Calculations on a defect pair of a La substitutional on Hf and a W substitutional on Hf in m-HfO2 (charge -2, spin 3/2, about C1 symmetry, nucleus: W with 6 O at 2.03 to 2.20 Å, part of the defect and with the most spin) with r2SCAN on HSE06 geometries yield an atomic spin population (Voronoi partitioning) of 2.177 electrons.